BaLa2O4 in R-3m (ion: O, by: vacancy, directions: 1) was studied in a learned potential (on structures that it relaxed and DFT didn't), where its Em(V_O) along the lowest-barrier path (MLIP) equals 0.79 eV.

La2FeGaO6 in P21/c (ion: O, by: vacancy, directions: 1) was studied in a learned potential (on structures that it relaxed and DFT didn't), where its Em(V_O) along the lowest-barrier path (MLIP) equals 0.57 eV.

Within a learned potential (on structures that it relaxed and DFT didn't), Li3TaO4 (lithium orthotantalate) in I-43m (ion: O, by: vacancy, directions: 1) (remark: here with no correction for the supercell's size) is found to have an Em(V_O) along the lowest-barrier path (MLIP) of 2.33 eV.

Within a learned potential (on structures that it relaxed and DFT didn't), Ca7Cu17O24 (calcium copper oxide) in Pmm2 (ion: O, by: vacancy, directions: 1) is found to have an Em(V_O) along the lowest-barrier path (MLIP) of 1.52 eV.

brannerite-type magnesium metavanadate (ion: O, by: vacancy, directions: 1) was studied in a learned potential (on structures that it relaxed and DFT didn't), where its Em(V_O) along the lowest-barrier path (MLIP) equals 1.02 eV.

perovskite cadmium titanate in Pnma (ion: O, by: vacancy, directions: 1) was studied in a learned potential (on structures that it relaxed and DFT didn't) (remark: here with no correction for the supercell's size), where its Em(V_O) along the lowest-barrier path (MLIP) equals 0.50 eV.

Within a learned potential (on structures that it relaxed and DFT didn't), La2HfO5 (lanthanum hafnium oxide) in Pnma (ion: O, by: vacancy, directions: 1) is found to have an Em(V_O) along the lowest-barrier path (MLIP) of 1.07 eV.

Within a learned potential (on structures that it relaxed and DFT didn't), K2BaO2 (potassium barium oxide) in P-3m1 (ion: O, by: vacancy, directions: 1) is found to have an Em(V_O) along the lowest-barrier path (MLIP) of 0.67 eV.